monoclinic ZnCd3S3Se(010) surface [Cm, No. 8] (4.1 Å slab) was studied in HSE06, where its surface energy per unit area equals 0.3 J/m2.
Within AM05, a neutral Rh-on-Sn antisite in LaRhNiSnSb [P4/nmm] (30-atom cell, from the pure elements) (remark: doubtful: it includes the strain energy of another functional's geometry) is found to have an E_f of 1.2 eV.
Within HSE06, Ba8SbAs3H4 [I4mm] is found to have an electron effective mass m* of 0.28 m_e.
tetragonal LiCsCl2(100) surface [P4/nmm, No. 129] (12.1 Å slab) was studied in r2SCAN, where its surface energy per unit area equals 0.2 J/m2.